1. Li3PrBi2 [P-3m1, no. 164]: DFT (r2SCAN) mass density 6.68 g/cm³, decomposition energy ΔEd (compound minus competing phases) -25 meV/atom, density of states at the Fermi energy 0.02 per eV per atom
2. CsFeO2 [I-42d, no. 122]: DFT (PBE) enthalpy of formation -1.49 eV per atom
3. Tl3La2Cl15 [R32, no. 155]: r2SCAN+rVV10 volume 54.1 A^3/atom
4. BaCd(SO4)2 [R-3m]: hybrid DFT (HSE06) net spin moment 0.00 μ_B/atom
5. Fe3O2F5 [C2221]: r2SCAN+U enthalpy of formation -2.28 eV per atom
6. CoTiAs2O6 [I-42d, no. 122]: hybrid DFT (HSE06) enthalpy of formation -1.86 eV per atom
7. BiInS3 [Pnma, no. 62]: rev-vdW-DF2 volume 24.2 A^3/atom
8. RbBaAsO4 [C2/m, no. 12]: hybrid DFT (HSE06) calculated min. direct gap 5.88 eV, mass density 4.91 g/cm³, decomposition energy ΔEd (compound minus competing phases) 54 meV/atom
9. FeF4 [P21/c, no. 14]: r2SCAN+U energy by which FM order is favored over the best competing order -14.9 meV per magnetic atom
10. RhO(OH) [Pmn21], no spin: optB86b-vdW mass density 6.81 g/cm³
11. CaLaIO6 [P-31c, no. 163]: DFT (PBE) net spin moment 0.00 μ_B/atom
12. BeHPO4·5H2O [P1, no. 1]: DFT (r2SCAN) volume 8.0 A^3/atom
13. Rb2VRh3As4 [Cmme, no. 67], temperature: 1200: PET-OMat average coefficient of linear thermal expansion between 300 K and 1200 K from MD simulations using a universal machine-learning potential 21.8 10⁻⁶/K, thermal expansion anisotropy (max − min over the cell axes) from 300 K to 1200 K in MD with a universal interatomic potential 39.0 10⁻⁶/K
14. NaNbS2 [P63/mmc, no. 194]: DFT (PBE) net spin moment 0.00 μ_B/atom
15. Li4Sr3Si2N6 [C2/m]: DFT (r2SCAN) mass density 3.76 g/cm³, decomposition energy ΔEd (compound minus competing phases) 70 meV/atom, crystal binding energy relative to isolated atoms 4.32 eV per atom
16. Hf3Zr5N [P3m1, no. 156]: DFT (r2SCAN) net spin moment 0.00 μ_B/atom
17. NiAuF6 [R-3, no. 148]: hybrid DFT (HSE06) volume 13.3 A^3/atom
18. Ba2CrOsO6 [P63mc, no. 186]: r2SCAN+U mass density 7.53 g/cm³
19. Gd2Ni2Ga [Immm, no. 71]: DFT (r2SCAN) calculated band gap 0.00 eV
20. CrIr2Pt [P3121, no. 152]: DFT (r2SCAN) mass density 18.62 g/cm³, decomposition energy ΔEd (compound minus competing phases) 29 meV/atom, crystal binding energy relative to isolated atoms 6.10 eV per atom, density of states at the Fermi energy 0.69 per eV per atom
21. UB2O6 [C2/c, no. 15]: r2SCAN+U net spin moment 0.00 μ_B/atom
22. clinopyroxene NaGe2VO6: r2SCAN+rVV10 net spin moment 0.00 μ_B/atom
23. TlBiPo2 [P63/mmc, no. 194]: r2SCAN+rVV10 volume 36.9 A^3/atom
24. Pd2GeS4 [P4/nmm, no. 129]: r2SCAN+rVV10 enthalpy of formation -0.30 eV per atom
25. K2SnO2F2 [I4/mmm]: r2SCAN+rVV10 volume 15.4 A^3/atom
26. SbCl3F6 [P2/c]: r2SCAN+D4 mass density 3.24 g/cm³, decomposition energy ΔEd (compound minus competing phases) -3 meV/atom
27. KInSnS4 [P21/m]: r2SCAN+rVV10 net spin moment 0.00 μ_B/atom
28. cubic perovskite SrHfO3: DFT (PBE) mass density 7.29 g/cm³, decomposition energy ΔEd (compound minus competing phases) 40 meV/atom, crystal binding energy relative to isolated atoms 6.77 eV per atom [measured: SrHfO3 (perovskite): density 7.74 g/cm³ (from unit-cell volume)]
29. Cs2Sn2Se2S3 [C2/c, no. 15]: r2SCAN+rVV10 volume 31.0 A^3/atom
30. chalcopyrite CuGaSe2: r2SCANh calculated min. direct gap 1.27 eV, mass density 5.56 g/cm³ [measured: band gap 1.65 eV (chalcopyrite), density 5.56 g/cm³ (chalcopyrite)]
31. MgH(BH4) [I212121, no. 24]: DFT (r2SCAN) net spin moment 0.00 μ_B/atom
32. Cs2LiVF6 [P-3m1, no. 164]: r2SCAN+U enthalpy of formation -3.19 eV per atom